Computed values

Q: What does vdW-DF-cx give for Al$_4$In$_7$GaN$_{12}$ in No. 156 (remark: doubtful: it includes the strain energy of another functional's geometry)?
A: The heat of formation is -0.59 eV/atom.

Q: What does PW91 give for GaAlAsSb in No. 25 (remark: doubtful: it includes the strain energy of another functional's geometry)?
A: The heat of formation is -0.28 eV/atom.

Task: estimate the LDA result for CsPbFBr$_2$ in No. 123.
Answer: lattice constant a 5.903 Å, cell length c 4.637 Å, D$_{calc}$ 5.333 g/cm^3, mean NN distance 2.859 Å, minimum first-shell distance around Br 2.951 Å and maximum distance from Br to its first-shell neighbors 2.951 Å

Task: estimate the PBE result for Ta$_6$ZrSiC$_4$ in No. 187.
Answer: average volume per atom 13.8 Å^3/atom

Task: estimate the PBE result for MgZn$_5$P$_4$ in No. 111 (remark: doubtful).
Answer: density of states within about 0.2 eV of the Fermi energy 0.105 states/eV per atom

Task: estimate the LDA result for lead zirconate titanate 50/50 (Pb$_2$ZrTiO$_6$) in No. 123.
Answer: m$_e$* 0.74 m_e

Q: What does LDA give for Cs$_2$TeCl$_3$Br$_3$ in No. 160 (remark: doubtful: it includes the strain energy of another functional's geometry)?
A: The heat of formation is -1.46 eV/atom.

Q: What does rVV10 give for Ge$_2$SbScTe$_5$ in No. 156 (+3.6% (0001) biaxial strain)?
A: The lattice constant a is 4.420 Å, the cell length c is 16.69 Å, the D$_{calc}$ is 5.586 g/cm^3, the mean NN distance is 2.992 Å, the minimum first-shell distance around Te is 2.951 Å and the maximum distance from Te to its first-shell neighbors is 3.214 Å.